First-principles data

According to a collision-limit estimate on PBE0-D3(BJ), the gas-phase reaction ReEt(CO)5 → Re(CO)5 + Et (remark: not checked against measurements) has a log10 of the upper limit to the high-pressure-limit rate constant (s⁻¹) at 200 °C of -2.8, a log10 of the upper limit to the high-pressure-limit rate constant (s⁻¹) at 300 °C of 1.1 and a log10 of the upper limit to the high-pressure-limit rate constant (s⁻¹) at 400 °C of 3.8.

According to a collision-limit estimate on ωB97M-V//PBE0-D3(BJ), the gas-phase reaction GaMe2(NCO) → GaMe2 + NCO (remark: not checked against measurements) has a log10 of the upper limit to the high-pressure-limit rate constant (s⁻¹) at 200 °C of -31.7, a log10 of the upper limit to the high-pressure-limit rate constant (s⁻¹) at 300 °C of -22.9 and a log10 of the upper limit to the high-pressure-limit rate constant (s⁻¹) at 400 °C of -16.8.

At the a collision-limit estimate on CCSD(T)//PBE0-D3(BJ) level, the gas-phase reaction LaCp2Br → LaCp2 + Br (remark: not checked against measurements; a large T1 diagnostic) shows a log10 of the upper limit to the high-pressure-limit rate constant (s⁻¹) at 200 °C of -36.5, a log10 of the upper limit to the high-pressure-limit rate constant (s⁻¹) at 300 °C of -27.4 and a log10 of the upper limit to the high-pressure-limit rate constant (s⁻¹) at 400 °C of -21.0.

At the a collision-limit estimate on CCSD(T)//PBE0-D3(BJ) level, the gas-phase reaction Al(iBu)3 → Al(iBu)2 + iBu (remark: not checked against measurements) shows a log10 of the upper limit to the high-pressure-limit rate constant (s⁻¹) at 200 °C of -15.2, a log10 of the upper limit to the high-pressure-limit rate constant (s⁻¹) at 300 °C of -8.7 and a log10 of the upper limit to the high-pressure-limit rate constant (s⁻¹) at 400 °C of -4.2.

According to a collision-limit estimate on ωB97M-V//PBE0-D3(BJ), the gas-phase reaction WBr → W + Br (remark: not checked against measurements; a ground state's spin is unsure) has a log10 of the upper limit to the high-pressure-limit rate constant (s⁻¹) at 200 °C of -23.5, a log10 of the upper limit to the high-pressure-limit rate constant (s⁻¹) at 300 °C of -16.9 and a log10 of the upper limit to the high-pressure-limit rate constant (s⁻¹) at 400 °C of -12.3.

According to a collision-limit estimate on ωB97M(2)//PBE0-D3(BJ), the gas-phase reaction ZrCp(NMe2)3 → ZrCp(NMe2)2 + NMe2 (remark: not checked against measurements) has a log10 of the upper limit to the high-pressure-limit rate constant (s⁻¹) at 200 °C of -18.8, a log10 of the upper limit to the high-pressure-limit rate constant (s⁻¹) at 300 °C of -12.1 and a log10 of the upper limit to the high-pressure-limit rate constant (s⁻¹) at 400 °C of -7.4.

At the a collision-limit estimate on PBE0-D3(BJ) level, the gas-phase reaction [YPh3]2 → 2 YPh3 (remark: not checked against measurements) shows a log10 of the upper limit to the high-pressure-limit rate constant (s⁻¹) at 200 °C of -10.4, a log10 of the upper limit to the high-pressure-limit rate constant (s⁻¹) at 300 °C of -4.8 and a log10 of the upper limit to the high-pressure-limit rate constant (s⁻¹) at 400 °C of -0.9.

According to a collision-limit estimate on ωB97M(2)//PBE0-D3(BJ), the gas-phase reaction AsCl2(NEt2) → AsCl2 + NEt2 (remark: not checked against measurements) has a log10 of the upper limit to the high-pressure-limit rate constant (s⁻¹) at 200 °C of -8.7, a log10 of the upper limit to the high-pressure-limit rate constant (s⁻¹) at 300 °C of -3.8 and a log10 of the upper limit to the high-pressure-limit rate constant (s⁻¹) at 400 °C of -0.3.